| Crystal | Symmetry | Case | Method | Remark | Result | experiment |
|---|---|---|---|---|---|---|
| tetragonal CoNiSr2O6 | P4/mmm | -2.4% biaxial strain parallel to (100) | GGA-PBE | - | D(E) averaged from about 0.2 eV below to about 0.2 eV above EF 0.839 states/eV per atom; spin polarisation in the vicinity of the Fermi level -77.90 %; highest spin moment of any atom 1.931 μB; strain energy per atom 11.61 meV/atom; average in-plane normal stress (+ tensile, − compressive) -7.068 GPa | - |
| C54 titanium disilicide | Fddd | uniaxial strain ε = -2.4% along [100] | PET-OMAD-S (machine-learned potential) | - | strain energy per atom 7.661 meV/atom; uniaxial stress (tension positive) -7.604 GPa | - |
| MgHg3Zn2S6 | P3m1 | - | PET-MAD-S 1.6 (machine-learned potential) | - | formation energy from the elements -0.70 eV atom⁻¹ | - |
| hexagonal KGeAsI2 | P-6m2 | pressurized to 1.5 GPa | revPBE | - | D(E) averaged from about 0.2 eV below to about 0.2 eV above EF 1.173 states/eV per atom | - |
| tetragonal barium dioxide | I41/amd | - | GGA-PBE | - | formation energy from the elements -1.01 eV atom⁻¹ | BaO2 (I4/mmm): formation enthalpy = -640 kJ/mol, or -2.2 eV/atom |
| FeMn2O6 | - | isolated sheet | vdW-DF-cx | not the ground state | D(E) averaged from about 0.2 eV below to about 0.2 eV above EF 0.646 states/eV per atom; spin polarisation in the vicinity of the Fermi level -99.97 %; highest spin moment of any atom 2.726 μB | - |
| tetragonal SnTiPb2O6 | P4/mmm | - | SCAN | - | calculated direct band gap 2.265 eV | - |
| orthorhombic PbSi3C2Ge2 | Cmm2 | - | PET-OMAD-S (machine-learned potential) | without LO-TO splitting | highest-frequency Γ mode without LO–TO splitting 728 cm⁻¹ | - |
| cubic PbSnCa6O2 | Fm-3m | - | SevenNet-0 (machine-learned potential) | - | bulk modulus B 49 GPa | - |
| tetragonal NiCo2Fe3 | P4/mmm | -2.4% biaxial strain parallel to (001) | r²SCAN | - | net magnetization 2.21 μB per atom | - |
| monoclinic SnCuNiCo | P21/m | - | MACE-MPA-0 (machine-learned potential) | - | volume per atom 13.3 Å³ per atom | - |
| cubic dicopper selenide | Pn-3m | - | revPBE | - | single-crystal elastic constant C11 42.92 GPa; single-crystal elastic constant C12 40.42 GPa; single-crystal elastic constant C44 0.26 GPa | - |